Relaxed structures from a DFT study of the reaction O-H* + W(NtBu)2(NMe2)2 → O-W(NtBu)(NHtBu)(NMe2)2* (addition across a double bond) on α-cristobalite SiO2(101) with 4.9 single silanols per nm²

They can include metastable forms, forms that only their symmetry keeps from distorting, and reference structures, such as a clean host or a free molecule. Many lattices were held, and may come from another functional. Learned potentials proposed many of the starting structures, and made any amorphous part.

A slab (12 C, 46 H, 4 N, 64 O, 32 Si and 1 W atoms), relaxed in r2SCAN+rVV10 with the first 40 atoms held:
159
Lattice="12.8567 0 0 -2.0524 12.6918 0 0 0 30" pbc="T T F"
H 7.08 2.814 6
H 3.353 5.987 6
H -0.375 9.16 6
H 8.755 12.333 6
H 1.73 0.184 6.474
H 10.859 3.357 6.474
H 7.132 6.53 6.474
H 3.405 9.703 6.474
O 5.86 1.102 7.332
O 2.133 4.275 7.332
O 11.262 7.448 7.332
O 7.535 10.621 7.332
Si 6.589 2.542 7.355
Si 2.862 5.715 7.355
Si -0.866 8.888 7.355
Si 8.264 12.061 7.355
Si 2.254 0.295 7.843
O 9.267 0.518 7.774
Si 11.383 3.467 7.843
O 5.539 3.691 7.774
Si 7.656 6.64 7.843
O 1.812 6.864 7.774
Si 3.929 9.813 7.843
O 10.941 10.037 7.774
O 0 2.816 7.898
O 9.129 5.989 7.898
O 5.402 9.162 7.898
O 1.675 12.335 7.898
Si 5.232 0.017 8.345
O 2.383 1.84 8.29
Si 1.505 3.19 8.345
O 11.512 5.013 8.29
Si 10.634 6.363 8.345
O 7.785 8.186 8.29
Si 6.907 9.536 8.345
O 4.058 11.358 8.29
O 7.806 2.577 8.414
O 4.078 5.75 8.414
O 0.351 8.923 8.414
O 9.481 12.096 8.414
Si 9.107 1.721 8.853
O 10.408 2.678 8.864
Si 5.378 4.889 8.852
O 6.679 5.847 8.866
Si 1.652 8.069 8.862
O 2.958 9.018 8.864
Si 10.778 11.239 8.852
O -0.774 12.192 8.866
O 5.262 0.663 9.817
O 1.524 3.837 9.822
O 10.647 7.008 9.824
O 6.925 10.15 9.831
O 5.187 4.28 10.337
O 10.554 10.674 10.349
O 8.93 1.16 10.357
O 1.463 7.555 10.387
O 0.021 2.206 11.234
O 9.116 5.407 11.237
O 1.73 11.702 11.224
Si 4.575 0.423 11.251
Si 0.831 3.61 11.255
Si 9.945 6.8 11.256
O 5.411 8.603 11.346
Si 6.23 9.999 11.277
O 3.546 1.642 11.535
O 5.266 11.272 11.498
O -0.166 4.84 11.573
O 8.957 8.035 11.577
Si 9.374 1.415 11.894
Si 5.622 4.536 11.876
Si 1.896 7.769 11.939
Si 11.04 10.901 11.877
O -0.348 10.283 12.092
O 10.835 0.798 12.196
O 9.499 2.992 12.23
O 7.093 3.945 12.187
O 5.718 6.113 12.176
O 3.356 7.145 12.215
O -1.698 12.472 12.242
O 5.723 0.472 12.386
Si 12.391 1.161 12.382
O 1.98 3.604 12.396
Si 8.64 4.351 12.377
O 11.094 6.788 12.398
Si 4.916 7.495 12.429
O 1.996 9.323 12.38
O 7.404 10.025 12.395
Si 1.179 10.722 12.404
Si 3.308 2.729 12.708
Si -0.425 5.941 12.735
Si 8.716 9.145 12.737
Si 5.016 12.314 12.72
O 8.299 0.678 12.848
O 4.56 3.753 12.824
O 9.992 10.134 12.85
O 0.821 6.964 12.854
O -0.192 1.844 13.843
O 8.89 5.026 13.845
O 1.312 11.56 13.78
O 5.179 8.01 13.943
O 4.805 11.427 14.033
H 3.259 1.003 14.127
H 0.733 1.814 14.133
O 2.991 1.939 14.101
H 9.81 5.008 14.148
O -0.765 5.18 14.14
O 8.372 8.4 14.148
H -0.426 4.282 14.245
H 6.094 8.237 14.166
H 8.683 7.492 14.255
H 1.827 11.284 14.602
H 5.586 2.538 14.823
H 7.263 11.08 15.032
H 5.052 11.636 14.967
H 6.902 1.39 15.143
H 2.007 8.959 15.233
H 3.697 9.472 15.345
C 6.159 2.035 15.61
H 9.545 0.019 15.687
C 2.747 9.454 15.877
C 7.528 11.645 15.929
H 0.24 10.381 16.017
H 6.687 2.806 16.189
N 2.299 10.82 16.178
H 8.554 11.385 16.202
H 3.691 2.653 16.387
N 5.269 1.268 16.478
H 6.244 9.261 16.483
C 0.945 10.812 16.74
N 5.226 11.705 16.71
H 2.851 8.85 16.79
H 0.61 11.832 16.957
C 4.301 2.138 17.137
C 6.575 11.317 17.086
W 3.538 12.135 17.083
C 6.584 9.812 17.364
H 7.594 9.474 17.612
H 4.815 2.894 17.748
H 0.896 10.228 17.67
H 3.641 1.56 17.786
H 9.014 0.478 18.143
H 5.916 9.576 18.197
C 6.99 12.094 18.337
H 8.004 11.819 18.638
N 3.173 12.062 18.795
H 6.306 11.874 19.16
H 3.17 0.242 20.244
H 1.067 11.163 20.185
C 3.073 11.993 20.225
H 3.224 9.831 20.264
H 4.776 10.665 20.444
H 6.899 0.512 20.54
H 5.392 1.44 20.46
C 1.59 12.02 20.614
C 3.719 10.694 20.717
C 5.845 0.514 20.825
H 1.479 11.988 21.702
H 3.637 10.613 21.804
H 5.776 0.499 21.916

A slab (12 C, 46 H, 4 N, 64 O, 32 Si and 1 W atoms), relaxed in r2SCAN+rVV10 with the first 40 atoms held:
159
Lattice="12.8567 0 0 -2.0524 12.6918 0 0 0 30" pbc="T T F"
H 7.08 2.814 6
H 3.353 5.987 6
H -0.375 9.16 6
H 8.755 12.333 6
H 1.73 0.184 6.474
H 10.859 3.357 6.474
H 7.132 6.53 6.474
H 3.405 9.703 6.474
O 5.86 1.102 7.332
O 2.133 4.275 7.332
O 11.262 7.448 7.332
O 7.535 10.621 7.332
Si 6.589 2.542 7.355
Si 2.862 5.715 7.355
Si -0.866 8.888 7.355
Si 8.264 12.061 7.355
Si 2.254 0.295 7.843
O 9.267 0.518 7.774
Si 11.383 3.467 7.843
O 5.539 3.691 7.774
Si 7.656 6.64 7.843
O 1.812 6.864 7.774
Si 3.929 9.813 7.843
O 10.941 10.037 7.774
O 0 2.816 7.898
O 9.129 5.989 7.898
O 5.402 9.162 7.898
O 1.675 12.335 7.898
Si 5.232 0.017 8.345
O 2.383 1.84 8.29
Si 1.505 3.19 8.345
O 11.512 5.013 8.29
Si 10.634 6.363 8.345
O 7.785 8.186 8.29
Si 6.907 9.536 8.345
O 4.058 11.358 8.29
O 7.806 2.577 8.414
O 4.078 5.75 8.414
O 0.351 8.923 8.414
O 9.481 12.096 8.414
Si 1.647 8.065 8.849
Si 9.104 1.718 8.86
O 10.408 2.672 8.865
Si 5.378 4.893 8.854
O 6.682 5.846 8.865
O 2.953 9.017 8.867
Si 10.784 11.24 8.853
O -0.774 12.199 8.864
O 5.245 0.694 9.8
O 1.536 3.832 9.824
O 10.678 6.995 9.823
O 6.905 10.154 9.842
O 1.407 7.483 10.336
O 8.907 1.159 10.368
O 5.185 4.327 10.357
O 10.621 10.673 10.357
Si 4.587 0.43 11.239
O 0.048 2.177 11.216
O 9.19 5.338 11.223
O 1.784 11.683 11.215
Si 0.849 3.586 11.255
Si 9.985 6.753 11.252
O 5.438 8.526 11.278
Si 6.265 9.921 11.312
O 3.535 1.611 11.577
O -0.165 4.798 11.584
O 8.979 7.973 11.555
O 5.277 11.148 11.675
Si 9.37 1.365 11.911
Si 5.636 4.541 11.898
Si 1.909 7.683 11.86
Si 11.085 10.898 11.894
O 3.366 7.027 12.05
O 10.848 0.766 12.154
O 7.113 3.943 12.158
O 2.053 9.248 12.235
O -0.293 10.315 12.172
O 5.768 0.496 12.328
O 9.483 2.934 12.293
O 5.735 6.1 12.303
O -1.676 12.468 12.27
Si 12.395 1.15 12.369
O 1.993 3.591 12.402
Si 8.661 4.32 12.376
O 11.131 6.761 12.396
Si 4.887 7.477 12.387
O 7.447 9.898 12.42
Si 1.271 10.654 12.366
Si 3.321 2.725 12.734
Si -0.399 5.907 12.742
Si 8.795 9.062 12.746
O 4.585 3.729 12.828
O 0.861 6.919 12.837
O 10.028 10.11 12.824
Si 4.989 12.293 12.789
O 8.337 0.579 12.881
O -0.223 1.863 13.822
O 8.886 5.043 13.828
O 5.047 8.233 13.798
O 1.561 11.339 13.82
H 9.801 5.053 14.147
H 8.616 7.327 14.132
H 2.502 11.353 14.087
H 0.688 1.818 14.15
O 2.993 1.987 14.153
H -0.43 4.245 14.242
O -0.721 5.163 14.158
O 8.696 8.289 14.169
O 4.47 11.69 14.188
H 3.357 1.1 14.273
H 5.053 7.828 14.693
H 6.498 5.951 14.898
H 1.276 8.942 14.933
H 4.939 11.131 14.88
H 2.638 7.81 15.03
H 4.85 5.323 15.123
H 7.309 11.176 15.246
H 7.047 9.426 15.371
C 5.823 5.461 15.604
C 1.924 8.384 15.619
H 6.233 4.472 15.827
C 6.982 10.365 15.914
H 1.291 7.685 16.184
H 7.856 0.018 16.357
N 5.606 10.609 16.353
N 2.61 9.307 16.515
H 1.099 10.765 16.482
N 5.104 7.577 16.552
H 7.703 7.064 16.836
H 7.679 10.332 16.764
C 5.68 6.284 16.887
C 5.493 11.902 17.032
W 4.46 9.141 17.114
C 1.665 10.171 17.21
H 4.457 12.097 17.324
H 3.769 5.403 17.398
C 7.055 6.51 17.521
H 7.532 5.553 17.755
H 0.95 9.578 17.798
C 4.747 5.561 17.86
H 2.184 10.851 17.889
H 6.121 11.936 17.932
H 5.163 4.587 18.136
H 6.954 7.089 18.444
H 4.61 6.156 18.765
N 4.51 9.326 18.858
H 5.991 11.084 20.237
C 4.589 9.428 20.288
H 6.758 9.486 20.282
H 3.474 11.29 20.333
H 2.469 9.841 20.517
H 5.335 7.413 20.589
H 3.567 7.544 20.624
C 5.924 10.081 20.664
C 3.426 10.296 20.786
C 4.499 8.034 20.917
H 6.018 10.159 21.751
H 3.466 10.408 21.873
H 4.527 8.105 22.008

A slab (12 C, 46 H, 4 N, 64 O, 32 Si and 1 W atoms), relaxed in r2SCAN+rVV10 with the first 40 atoms held:
159
Lattice="12.8567 0 0 -2.0524 12.6918 0 0 0 30" pbc="T T F"
H 7.08 2.814 6
H 3.353 5.987 6
H -0.375 9.16 6
H 8.755 12.333 6
H 1.73 0.184 6.474
H 10.859 3.357 6.474
H 7.132 6.53 6.474
H 3.405 9.703 6.474
O 5.86 1.102 7.332
O 2.133 4.275 7.332
O 11.262 7.448 7.332
O 7.535 10.621 7.332
Si 6.589 2.542 7.355
Si 2.862 5.715 7.355
Si -0.866 8.888 7.355
Si 8.264 12.061 7.355
Si 2.254 0.294 7.843
O 9.266 0.518 7.774
Si 11.383 3.467 7.843
O 5.539 3.691 7.774
Si 7.656 6.64 7.843
O 1.812 6.864 7.774
Si 3.929 9.813 7.843
O 10.942 10.037 7.774
O 0 2.816 7.898
O 9.129 5.989 7.898
O 5.402 9.162 7.898
O 1.675 12.335 7.898
Si 5.232 0.017 8.345
O 2.383 1.84 8.29
Si 1.505 3.19 8.345
O 11.512 5.013 8.29
Si 10.634 6.363 8.345
O 7.785 8.186 8.29
Si 6.907 9.536 8.345
O 4.058 11.358 8.29
O 7.806 2.577 8.414
O 4.078 5.75 8.414
O 0.351 8.923 8.414
O 9.48 12.096 8.414
Si 10.776 11.238 8.849
Si 9.109 1.721 8.852
O 10.409 2.679 8.866
Si 5.376 4.89 8.86
O 6.681 5.845 8.867
Si 1.651 8.066 8.855
O 2.956 9.019 8.867
O -0.773 12.188 8.868
O 5.235 0.634 9.844
O 1.529 3.867 9.799
O 10.67 7.002 9.826
O 6.948 10.166 9.826
O 10.527 10.665 10.338
O 8.944 1.155 10.356
O 5.179 4.326 10.367
O 1.451 7.506 10.359
O 0.14 2.13 11.19
Si 0.875 3.576 11.235
O 9.192 5.332 11.214
O 5.487 8.487 11.229
Si 4.608 0.374 11.314
Si 9.991 6.742 11.259
Si 6.27 9.909 11.261
O 1.757 11.653 11.266
O -0.191 4.74 11.582
O 8.976 7.948 11.598
O 5.255 11.119 11.579
O 3.598 1.578 11.697
Si 9.42 1.371 11.89
Si 5.648 4.516 11.909
Si 1.912 7.689 11.901
Si 11.042 10.847 11.86
O -0.355 10.185 12.019
O 7.13 3.921 12.142
O 3.394 7.098 12.135
O 10.903 0.786 12.151
O 9.517 2.937 12.281
O 2.056 3.64 12.326
O 5.757 6.081 12.305
O 1.995 9.239 12.349
O -1.666 12.405 12.261
O 5.79 0.365 12.421
Si 12.465 1.125 12.354
Si 8.674 4.309 12.367
O 11.141 6.737 12.401
Si 4.939 7.471 12.375
O 7.422 9.921 12.397
Si 1.162 10.631 12.377
Si -0.396 5.859 12.736
O 8.374 0.577 12.825
Si 3.323 2.742 12.796
O 0.878 6.85 12.826
Si 8.744 9.063 12.751
O 10.007 10.071 12.84
Si 5.086 12.224 12.759
O 4.624 3.713 12.875
O -0.118 1.849 13.794
O 8.902 5.026 13.821
O 5.137 8.19 13.83
O 1.307 11.409 13.776
H 0.817 1.85 14.082
H 9.813 4.987 14.15
O 2.801 2.165 14.207
H -0.417 4.199 14.227
O -0.721 5.114 14.153
H 8.692 7.398 14.243
H 6.049 8.233 14.154
O 8.426 8.325 14.17
H 4.794 10.54 14.191
O 5.01 11.482 14.197
H 0.159 8.743 14.731
H 1.109 11.041 14.67
H 3.226 1.551 14.873
H 2.658 9.275 14.917
H 10.088 12.324 14.948
H -1.492 11.092 15.023
H 5.592 1.38 15.381
H 3.124 12.353 15.416
C 10.711 11.725 15.621
H 0.397 7.371 15.818
C 0.178 8.442 15.783
C 5.164 0.578 16
H 2.892 7.935 16.04
C 2.626 8.993 15.972
H -0.816 8.613 16.206
H 10.045 11.08 16.212
N 3.795 0.924 16.384
N 0.915 10.645 16.433
H 12.164 1.489 16.469
H 4.151 3.002 16.465
H 3.378 9.578 16.511
N -1.364 12.6 16.489
C 1.234 9.235 16.564
H 5.814 0.451 16.878
C 3.754 2.2 17.101
W 0.459 12.237 17.085
C 12.694 0.858 17.193
H 2.724 2.467 17.358
H 11.946 0.336 17.807
H 0.428 1.502 17.848
H 4.343 2.159 18.028
C 1.206 8.828 18.035
H 1.46 7.769 18.141
H 0.21 8.993 18.453
H 1.924 9.421 18.608
N 0.511 12.329 18.838
H 4.703 0.252 20.319
H 2.43 11.185 20.317
C 0.576 12.311 20.273
H 2.683 1.785 20.4
H 1.052 1.093 20.496
H 0.11 10.202 20.462
H -1.311 11.261 20.459
C 2.035 12.127 20.705
C 2.093 0.956 20.799
C -0.28 11.16 20.808
H 2.113 12.117 21.796
H 2.143 0.988 21.892
H -0.281 11.161 21.902

A slab (12 C, 46 H, 4 N, 64 O, 32 Si and 1 W atoms), relaxed in r2SCAN+rVV10 with the first 40 atoms held:
159
Lattice="12.8567 0 0 -2.0524 12.6918 0 0 0 30" pbc="T T F"
H 7.08 2.814 6
H 3.353 5.987 6
H -0.375 9.16 6
H 8.755 12.333 6
H 1.73 0.184 6.474
H 10.859 3.357 6.474
H 7.132 6.53 6.474
H 3.405 9.703 6.474
O 5.86 1.102 7.332
O 2.133 4.275 7.332
O 11.262 7.448 7.332
O 7.535 10.621 7.332
Si 6.589 2.542 7.355
Si 2.862 5.715 7.355
Si -0.866 8.888 7.355
Si 8.264 12.061 7.355
Si 2.254 0.295 7.843
O 9.267 0.518 7.774
Si 11.383 3.467 7.843
O 5.539 3.691 7.774
Si 7.656 6.64 7.843
O 1.812 6.864 7.774
Si 3.929 9.813 7.843
O 10.941 10.037 7.774
O 0 2.816 7.898
O 9.129 5.989 7.898
O 5.402 9.162 7.898
O 1.675 12.335 7.898
Si 5.232 0.017 8.345
O 2.383 1.84 8.29
Si 1.505 3.19 8.345
O 11.512 5.013 8.29
Si 10.634 6.363 8.345
O 7.785 8.186 8.29
Si 6.907 9.536 8.345
O 4.058 11.358 8.29
O 7.806 2.577 8.414
O 4.078 5.75 8.414
O 0.351 8.923 8.414
O 9.481 12.096 8.414
Si 9.107 1.721 8.85
O 10.409 2.678 8.864
Si 5.377 4.89 8.855
O 6.68 5.846 8.866
Si 1.651 8.068 8.854
O 2.957 9.018 8.866
Si 10.779 11.238 8.854
O -0.774 12.192 8.867
O 5.262 0.655 9.817
O 1.538 3.827 9.827
O 10.684 6.999 9.822
O 6.884 10.16 9.842
O 8.929 1.155 10.35
O 5.179 4.31 10.353
O 1.445 7.515 10.358
O 10.561 10.672 10.351
O 0.106 2.129 11.225
O 9.172 5.335 11.189
Si 9.981 6.739 11.242
O 1.757 11.663 11.241
Si 4.599 0.385 11.256
Si 0.873 3.556 11.266
O 5.467 8.506 11.307
Si 6.252 9.927 11.313
O 3.56 1.59 11.56
O -0.163 4.749 11.604
O 8.972 7.955 11.553
O 5.258 11.126 11.725
Si 9.404 1.376 11.882
Si 5.641 4.505 11.894
Si 1.905 7.708 11.899
Si 11.065 10.849 11.882
O 10.875 0.763 12.135
O 7.124 3.912 12.137
O 3.367 7.068 12.135
O -0.318 10.232 12.068
O 9.525 2.947 12.259
Si 8.669 4.31 12.347
O 5.738 6.067 12.286
O 2.035 9.262 12.329
O -1.675 12.409 12.296
O 5.766 0.435 12.36
Si 12.425 1.111 12.375
O 2.024 3.568 12.406
O 11.116 6.723 12.395
Si 4.909 7.449 12.406
O 7.445 9.912 12.411
Si 1.21 10.656 12.4
Si 3.341 2.68 12.734
Si -0.404 5.878 12.741
Si 8.767 9.042 12.737
O 8.358 0.616 12.833
O 4.607 3.687 12.84
O 0.844 6.898 12.82
O 10.031 10.047 12.839
Si 5.033 12.3 12.836
O -0.2 1.82 13.831
O 8.894 5.035 13.799
O 1.363 11.409 13.826
O 5.052 8.077 13.902
H 3.227 0.934 14.117
O 3.03 1.886 14.129
H 9.806 5.008 14.127
H 8.66 7.307 14.145
O 8.489 8.259 14.139
H 0.711 1.782 14.157
O -0.73 5.149 14.165
H 5.942 8.334 14.176
H 5.865 1.524 14.34
H -0.422 4.238 14.261
O 4.786 11.741 14.302
H 1.987 11.036 14.543
H 7.351 2.442 14.641
H 2.572 7.871 14.792
H 3.561 9.893 14.845
H 1.046 8.781 14.857
H 7.597 10.714 14.926
C 6.465 1.994 15.114
H 5.867 2.814 15.539
C 1.815 8.292 15.459
N 3.113 10.351 15.642
C 8.074 11.07 15.841
H 8.099 12.162 15.804
H 9.097 10.686 15.876
H 1.343 7.463 15.995
N 6.835 1.05 16.146
H 6.88 8.61 16.295
W 4.483 11.778 16.266
C 2.452 9.276 16.44
H 4.24 8.076 16.662
H 0.685 10.498 16.722
H 8.531 2.086 16.86
N 5.922 11.042 16.879
H 4.115 0.472 16.955
C 7.282 10.598 17.067
C 7.556 1.718 17.216
C 7.302 9.074 17.189
C 3.468 8.517 17.298
H 8.329 8.718 17.3
C 1.347 9.859 17.315
H 6.994 2.59 17.582
H 0.748 9.048 17.74
H 2.976 7.711 17.853
C 4.473 0.275 17.97
H 3.954 9.183 18.014
N 3.547 12.048 17.965
H 7.733 1.044 18.055
H 6.717 8.752 18.055
H 1.752 10.442 18.14
C 7.846 11.235 18.34
H 7.819 12.325 18.267
H 4.77 1.235 18.416
H 8.884 10.923 18.48
H 1.58 12.565 18.548
H 7.273 10.926 19.218
H 4.793 11.002 19.278
C 3.912 11.64 19.305
H 3.093 11.092 19.794
H 4.128 12.521 19.929

A slab (12 C, 46 H, 4 N, 64 O, 32 Si and 1 W atoms), relaxed in r2SCAN+rVV10 with the first 40 atoms held:
159
Lattice="12.8567 0 0 -2.0524 12.6918 0 0 0 30" pbc="T T F"
H 7.08 2.814 6
H 3.353 5.987 6
H -0.375 9.16 6
H 8.755 12.333 6
H 1.73 0.184 6.474
H 10.859 3.357 6.474
H 7.132 6.53 6.474
H 3.405 9.703 6.474
O 5.86 1.102 7.332
O 2.133 4.275 7.332
O 11.262 7.448 7.332
O 7.535 10.621 7.332
Si 6.589 2.542 7.355
Si 2.862 5.715 7.355
Si -0.866 8.888 7.355
Si 8.264 12.061 7.355
Si 2.254 0.295 7.843
O 9.267 0.518 7.774
Si 11.383 3.467 7.843
O 5.539 3.691 7.774
Si 7.656 6.64 7.843
O 1.812 6.864 7.774
Si 3.929 9.813 7.843
O 10.941 10.037 7.774
O 0 2.816 7.898
O 9.129 5.989 7.898
O 5.402 9.162 7.898
O 1.675 12.335 7.898
Si 5.232 0.017 8.345
O 2.383 1.84 8.29
Si 1.505 3.19 8.345
O 11.512 5.013 8.29
Si 10.634 6.363 8.345
O 7.785 8.186 8.29
Si 6.907 9.536 8.345
O 4.058 11.358 8.29
O 7.806 2.577 8.414
O 4.078 5.75 8.414
O 0.351 8.923 8.414
O 9.481 12.096 8.414
Si 9.107 1.722 8.848
O 10.409 2.678 8.864
Si 5.376 4.89 8.855
O 6.68 5.845 8.867
Si 1.651 8.069 8.858
O 2.958 9.017 8.865
Si 10.779 11.238 8.854
O -0.774 12.193 8.866
O 5.27 0.655 9.817
O 1.529 3.833 9.824
O 10.678 7.002 9.822
O 6.894 10.154 9.841
O 8.929 1.155 10.348
O 5.173 4.304 10.35
O 1.446 7.534 10.371
O 10.562 10.676 10.353
O 0.072 2.16 11.231
O 9.146 5.366 11.198
Si 9.968 6.763 11.241
O 1.744 11.676 11.231
Si 4.591 0.395 11.251
Si 0.855 3.579 11.262
O 5.444 8.532 11.32
Si 6.241 9.947 11.304
O 3.552 1.607 11.531
O 8.967 7.988 11.545
O -0.164 4.786 11.596
O 5.263 11.176 11.658
Si 9.39 1.395 11.88
Si 5.623 4.511 11.893
Si 1.892 7.739 11.918
Si 11.053 10.87 11.886
O 7.109 3.927 12.148
O -0.331 10.257 12.091
O 10.855 0.779 12.156
O 9.515 2.97 12.24
O 3.351 7.097 12.165
Si 8.655 4.33 12.35
O 5.713 6.076 12.27
O 2.018 9.291 12.35
O -1.69 12.435 12.286
O 5.744 0.447 12.374
Si 12.407 1.133 12.38
O 2.01 3.582 12.398
O 11.099 6.745 12.397
Si 4.898 7.465 12.417
O 7.425 9.937 12.413
Si 1.198 10.69 12.41
Si 3.321 2.683 12.715
Si -0.417 5.905 12.742
Si 8.749 9.069 12.734
O 8.329 0.656 12.832
O 4.589 3.688 12.84
O 0.825 6.931 12.836
O 10.011 10.077 12.842
Si 5.025 12.309 12.807
O -0.21 1.837 13.838
O 8.886 5.036 13.809
O 1.352 11.474 13.818
O 5.077 8.07 13.918
H 3.142 0.899 14.044
O 2.99 1.861 14.091
H 6.812 2.316 14.144
H 9.802 5.013 14.128
H 8.659 7.331 14.143
O 8.463 8.278 14.13
H 0.706 1.802 14.155
O -0.751 5.162 14.158
H 5.979 8.32 14.163
O 4.815 11.664 14.24
H -0.428 4.257 14.258
H 2.005 11.139 14.549
H 5.354 1.525 14.751
H 1.02 8.914 14.9
H 3.531 10.005 14.907
H 7.511 10.763 14.901
H 2.546 8.008 14.992
C 6.279 2.019 15.057
H 8.961 2.009 15.424
H 6 2.937 15.595
C 1.757 8.484 15.583
N 3.082 10.534 15.657
H 9.011 10.526 15.822
C 8.046 11.037 15.812
H 8.214 12.117 15.791
N 7.088 1.155 15.89
H 1.257 7.705 16.166
H 6.502 8.764 16.245
W 4.516 11.968 16.197
C 8.317 1.806 16.295
C 2.344 9.554 16.507
H 4.078 0.643 16.563
H 0.586 10.824 16.552
H 8.098 2.773 16.771
N 5.927 11.279 16.905
H 8.868 1.187 17.001
H 4.079 8.345 16.971
C 7.221 10.646 17.044
C 7.033 9.131 17.124
H 8.007 8.638 17.166
C 1.194 10.236 17.246
C 3.283 8.872 17.504
C 4.434 0.645 17.6
H 0.55 9.479 17.705
H 4.776 1.666 17.835
N 3.453 12.383 17.794
H 6.455 8.862 18.011
H 1.56 10.891 18.037
H 2.737 8.145 18.114
H 3.568 0.415 18.236
H 3.742 9.606 18.172
C 7.884 11.164 18.323
H 8.002 12.249 18.287
H 8.875 10.713 18.429
H 7.289 10.905 19.202
C 3.801 12.225 19.187
H 4.611 11.505 19.298
H 6.181 0.493 19.62
H 2.937 11.881 19.775

A slab (12 C, 46 H, 4 N, 64 O, 32 Si and 1 W atoms), relaxed in r2SCAN+rVV10 with the first 40 atoms held:
159
Lattice="12.8567 0 0 -2.0524 12.6918 0 0 0 30" pbc="T T F"
H 7.08 2.814 6
H 3.353 5.987 6
H -0.375 9.16 6
H 8.755 12.333 6
H 1.73 0.184 6.474
H 10.859 3.357 6.474
H 7.132 6.53 6.474
H 3.405 9.703 6.474
O 5.86 1.102 7.332
O 2.133 4.275 7.332
O 11.262 7.448 7.332
O 7.535 10.621 7.332
Si 6.589 2.542 7.355
Si 2.862 5.715 7.355
Si -0.866 8.888 7.355
Si 8.264 12.061 7.355
Si 2.254 0.295 7.843
O 9.267 0.518 7.774
Si 11.383 3.467 7.843
O 5.539 3.691 7.774
Si 7.656 6.64 7.843
O 1.812 6.864 7.774
Si 3.929 9.813 7.843
O 10.941 10.037 7.774
O 0 2.816 7.898
O 9.129 5.989 7.898
O 5.402 9.162 7.898
O 1.675 12.335 7.898
Si 5.232 0.017 8.345
O 2.383 1.84 8.29
Si 1.505 3.19 8.345
O 11.512 5.013 8.29
Si 10.634 6.363 8.345
O 7.785 8.186 8.29
Si 6.907 9.536 8.345
O 4.058 11.358 8.29
O 7.806 2.577 8.414
O 4.078 5.75 8.414
O 0.351 8.923 8.414
O 9.481 12.096 8.414
Si 9.107 1.721 8.85
O 10.408 2.678 8.864
Si 5.378 4.889 8.853
O 6.679 5.848 8.866
Si 1.652 8.069 8.857
O 2.957 9.019 8.865
Si 10.781 11.238 8.855
O -0.775 12.195 8.865
O 5.269 0.649 9.823
O 1.516 3.84 9.82
O 10.655 7.006 9.824
O 6.902 10.161 9.831
O 5.183 4.293 10.344
O 8.926 1.155 10.35
O 1.457 7.531 10.37
O 10.586 10.675 10.359
O 0.02 2.199 11.231
O 9.109 5.405 11.225
Si 9.944 6.794 11.249
Si 4.576 0.428 11.257
Si 0.821 3.609 11.251
O 5.405 8.588 11.328
Si 6.217 9.992 11.281
O 1.711 11.718 11.251
O 3.555 1.662 11.51
O -0.189 4.828 11.57
O 8.956 8.031 11.559
O 5.251 11.249 11.566
Si 9.361 1.417 11.887
Si 5.617 4.534 11.887
Si 1.89 7.751 11.917
Si 11.049 10.903 11.898
O 10.823 0.8 12.194
O 9.497 2.994 12.218
O 7.09 3.945 12.186
O 5.719 6.111 12.206
O 3.349 7.124 12.201
O -0.338 10.306 12.164
O 2.01 9.308 12.334
O -1.712 12.475 12.263
O 5.712 0.474 12.403
Si 12.378 1.166 12.386
O 1.975 3.617 12.386
Si 8.637 4.351 12.37
O 11.083 6.781 12.4
Si 4.903 7.489 12.415
O 7.4 10.002 12.388
Si 1.207 10.713 12.432
Si 3.298 2.733 12.695
Si -0.435 5.933 12.732
Si 8.716 9.131 12.725
O 8.283 0.69 12.837
O 4.554 3.75 12.832
O 0.814 6.951 12.831
O 9.987 10.125 12.847
Si 5 12.318 12.772
O -0.213 1.86 13.842
O 8.895 5.031 13.834
O 1.446 11.476 13.843
O 5.146 8.049 13.925
H 3.23 0.984 14.088
H 0.711 1.825 14.137
O 2.942 1.912 14.061
H 9.817 5.013 14.134
O -0.768 5.179 14.141
O 8.365 8.374 14.131
O 4.807 11.531 14.141
H -0.431 4.28 14.249
H 8.696 7.473 14.241
H 6.075 8.199 14.156
H 7.865 12.118 14.311
H 2.103 11.101 14.52
H 3.515 9.695 14.896
H 5.382 2.093 14.998
H 1.711 8.147 14.953
H 7.226 10.633 15.025
H 0.621 9.536 15.14
H 9.2 1.646 15.322
C 7.581 11.64 15.258
C 1.238 8.814 15.679
N 3.209 10.289 15.669
H 6.722 2.781 15.927
H 8.488 11.545 15.871
C 5.657 2.538 15.955
N 6.565 12.409 15.956
H 5.091 3.466 16.073
W 4.734 11.65 16.118
C 9.087 1.055 16.246
H 3.469 0.818 16.318
H 0.578 8.204 16.302
H 5.763 8.977 16.429
C 2.299 9.501 16.546
H 3.607 7.765 16.633
H 10.074 1.022 16.731
N 6.017 0.323 16.847
H 8.392 1.571 16.906
H 1.034 11.198 16.991
C 5.345 1.576 17.106
C 3.84 1.319 17.212
H 3.311 2.269 17.319
C 3.034 8.397 17.318
H 7.14 9.683 17.317
C 6.072 9.424 17.381
C 1.618 10.445 17.527
N 5.258 10.585 17.693
H 2.306 7.764 17.836
H 3.619 0.689 18.077
H 3.706 8.823 18.061
H 2.357 10.958 18.15
H 5.958 8.649 18.151
H 0.942 9.888 18.182
C 5.862 2.141 18.434
H 6.94 2.313 18.398
H 5.368 3.093 18.642
H 6.661 11.676 18.836
C 5.666 11.206 18.933
H 4.953 11.98 19.22
H 5.645 1.452 19.254
H 5.722 10.457 19.735
